Calculated properties

We ran MACE-MPA-0 (machine-learned potential) on rhombohedral Zn2CdBe2S5 in R3m, no. 160 (biaxially strained by +1% in the (11-20) plane) (remark: without LO-TO splitting) and found that its top optical phonon is 567 cm⁻¹.

We ran LDA on tetragonal Al2TeSe4 in I4/m, no. 87 and found that its lowest optical phonon at the zone centre (negative if imaginary) is 95.88 cm⁻¹.

We ran GGA-PBEsol on tetragonal Au8MnTiSc2 in I4/mmm, no. 139 (remark: without LO-TO splitting) and found that its top optical phonon is 256 cm⁻¹.

When trigonal MoTaNb4 in P-3m1, no. 164 is calculated with AM05, the density of states within about 0.2 eV of the Fermi level is 1.264 states/eV per atom.

When trigonal ZnMgS2 in P3m1, no. 156 (+1% strain applied along the [1-100] axis) is calculated with r²SCAN, the lattice constant a is 3.936 Å, the lattice constant c is 6.369 Å, the density is 3.011 g/cm³, the mean distance to the nearest neighbour is 2.366 Å, the shortest distance from S to its first shell of neighbours is 2.337 Å and the longest distance from S to its first shell of neighbours is 2.462 Å.

We ran HSE on tetragonal TaLiNaCsS4 in I-4, no. 82 and found that its energy of formation is -1.32 eV per atom.

We ran SevenNet-l3i5 (machine-learned potential) on Ba2CuS3 in Immm (remark: without LO-TO splitting) and found that its top optical phonon is 247 cm⁻¹.

When tetragonal Ta2CuSb3 in P-4m2, no. 115 (fixed CuZr2Sb3 cell) is calculated with HSE, the density of states within about 0.2 eV of the Fermi level is 0.487 states/eV per atom.

When tetragonal germanium ditelluride in P42/mnm, no. 136 is calculated with r²SCAN, the volume is 30.7 Å³ per atom.

When rhombohedral Sn2Cd3MgO8 in R-3m, no. 166 is calculated with PET-OMat-S+D3(BJ) (machine-learned potential), the shear modulus (Hill average) is 39.64 GPa, the Young's modulus (Hill average) is 108.1 GPa, the elastic constant C11 is 182.7 GPa, the elastic constant C12 is 105.4 GPa, the elastic constant C13 is 100.5 GPa and the elastic constant C33 is 208.1 GPa.

When rhombohedral SnGeSSe in R3m, no. 160 is calculated with GGA-PBEsol (remark: doubtful: the k-points may have missed a band edge, or a crossing of bands), the calculated smallest direct gap is 0.359 eV.

When orthorhombic Al2BN2P in Imm2, no. 44 is calculated with RPA@r²SCAN, the energy of formation is -0.96 eV per atom.

We ran GGA-PBEsol on BaGa3Al in I4mm and found that its resistivity at 300 K is 21.5 μΩ cm.

We ran HSEsol on trigonal ZrLiSe2 in P-3m1, no. 164 (-1.5% strain applied along the [0001] axis) and found that its calculated band gap is 0.00 eV.

When orthorhombic AgScBaS2Se in Cmcm, no. 63 (at 1 GPa) is calculated with GGA-PBEsol, the calculated smallest direct gap is 1.112 eV.

When cubic MoBaO3 (biaxially strained by +2.4% in the (001) plane) is calculated with PBEsol+DMFT, the calculated band gap is 0.00 eV.